DFT results

When the band of the bend of OH bonded to Hf (mixed with the torsion of OH bonded to Si; one mode per cell) at the reacting site after the step Hf-O-H* + ZrCl4 → Hf-O-ZrCl3* + HCl (earlier: HfCl4 binds at O-H and loses Cl as HCl, then H2O replaces the grafted group's Cl with OH, releasing HCl (three times)) on low-cristobalite SiO2(101) (single-silanol coverage: 4.9 nm⁻²) (1.6 nm² supercell) is calculated with r2SCAN+rVV10 (remark: the product may have lower forms), the share of the named motion in the band is 67 %.

We ran r2SCAN+rVV10 on the band of the rock of NH2 bonded to Si (the higher in wavenumber of 2 such; 2 modes per cell) at the reacting site after the step N-H* + MoCl5 → N-MoCl4* + HCl on β-phase Si3N4 (0001) surface with areal densities of 6.0 NH2/nm² and 6.0 NH/nm² (1.5 nm² supercell) (remark: other bonds also changed, which the equation doesn't show; the product may have lower forms) and found that its share of the named motion in the band is 79 %.

When the band of the umbrella of GeH3 bonded to Si (mixed with the umbrella of GeH3 bonded to Ge; one mode per cell) at the reacting site after the step Ge2H6(g) → GeH3* + GeH3* (at two bonded surface atoms (bare Si and bare Ge)) on (110)-oriented silicon with hydrogen surface termination outside the reaction site (1.3 nm² supercell) is calculated with r2SCAN+rVV10 (remark: the product may have lower forms), the share of the named motion in the band is 68 %.

When the band of the skeletal bend at N bonded to two C and Si (mixed with the torsion of CH3 bonded to C; skeletal bend at CH2 bonded to C and N; the 3rd highest in wavenumber of 3 such; one mode per cell) at the reacting site before the step O-SiH2(NEt2)* + H2O → O-SiH2(OH)* + HNEt2 (earlier: SiH2(NEt2)2 binds at O-H and loses NEt2 as HNEt2) on a-InGaZnO4 with 6.9 surface OH sites per nm² (1.2 nm² supercell) is calculated with r2SCAN+rVV10 (remark: one small patch, and a learned potential made the glass), the share of the named motion in the band is 29 %.

When the band of the skeletal bend at C bonded to two C and three Ru (one mode per cell) at the reacting site after the step RuCp2 → C10H9Ru* + H* (RuCp2 dissociates at a C-H bond of a ring) on Ru(0001), with a quarter layer of O in hcp hollows (2×2) (1.0 nm² supercell) is calculated with r2SCAN+rVV10 (remark: the product may have lower forms), the share of the named motion in the band is 36 %.

When the band of the rock of CH3 bonded to two Rh (the higher in wavenumber of 2 such; one mode per cell) at the reacting site after the step AlMe3 → AlMe2* + Me* on clean Rh(111) surface (1.0 nm² supercell) is calculated with r2SCAN+rVV10 (remark: the product may have lower forms), the share of the named motion in the band is 80 %.

We ran r2SCAN+rVV10 on the band of the Mo-Cl stretch of Cl bonded to Mo (mixed with the skeletal bend at Hf bonded to N and six O; one mode per cell) at the reacting site after the step N-H* + MoO2Cl2 → N-MoO2Cl* + HCl on aminated monoclinic HfO2(001), with 3.8 bridging NH2 and 3.8 bridging OH per nm² (1.1 nm² cell) (remark: the product may have lower forms; less sure, as it couples to atoms that were held) and found that its share of the named motion in the band is 62 %.

When the band of the bend of NH bonded to Al and Hf (mixed with the antisymmetric Hf-N stretch of NH2 bonded to Hf; the lower in wavenumber of 2 such; one mode per cell) at the reacting site after the step N-H* + N-Hf(NH2)3* → (N)2Hf(NH2)2* + NH3 (earlier: HfCl4 binds at N-H and loses Cl as HCl, then NH3 replaces the grafted group's Cl with NH2, releasing HCl (three times)) on (NH2 + H)/AlN(10-10) at full coverage (one NH2 atop each surface Al, one H atop each surface N) (0.9 nm² supercell) is calculated with r2SCAN+rVV10 (remark: the product may have lower forms), the share of the named motion in the band is 45 %.